First-principles data

At the r2SCAN+U level, NdMnO3 [Pnma] shows an electron density of states mass of 1.3 m_e, an effective density of conduction states at 300 K of 3.8e+19 per cm³, a distance to the next conduction band of its spin of 1.05 eV, a distance to the conduction bottom of the other spin of 2.07 eV, a hole mass of 2.3 m_e and a hole density of states mass of 2.6 m_e.
According to DFT-r2SCAN, Al₃FeHfRh₂Zr₂ [Amm2] has a states at the Fermi level per eV per atom of its element (Hf 5d) of 0.56, a states at the Fermi level per eV per atom of its element (Zr 4d) of 0.60, a states at the Fermi level per eV per atom of its element (Fe 3d) of 0.90, a states at the Fermi level per eV per atom of its element (Rh 4d) of 0.29 and a states at the Fermi level per eV per atom of its element (Al 3p) of 0.28.
According to DFT-r2SCAN, MnMoNi₂P₄ [Pmm2] has a plasma frequency of 2.28 eV, a rms Fermi velocity of 3.02 ×10⁵ m/s, a resistivity times mean free path of 30.2 ×10⁻¹⁶ Ω m², a lowest plasma frequency of 1.94 eV, a highest plasma frequency of 2.79 eV and a resistivity times mean free path along best axis of 20.2 ×10⁻¹⁶ Ω m².
At the r2SCAN+rVV10 level, Cl₆PbSbTl [P3̄1c] shows an electron density of states mass of 0.78 m_e, an effective density of conduction states at 300 K of 1.7e+19 per cm³, a distance to the next conduction band of 0.15 eV, a hole mass of 0.83 m_e, a hole density of states mass of 0.79 m_e and an effective density of valence states at 300 K of 1.8e+19 per cm³.